{"compound": "a-InGaZnO4", "system": "O vacancy (charge +1; the missing O was bonded to 1 In and 3 Zn; nearest metals Zn at 1.9 Å, Zn at 2.0 Å, In at 2.2 Å, Zn at 2.4 Å and Ga at 3.4 Å)", "method": "HSE", "remark": "not checked against measurements; a learned potential made the glass; it may ionize in a larger cell", "energy above the average of the two neighbouring charge states (positive values indicate a form that is never stable) [eV]": 0.14}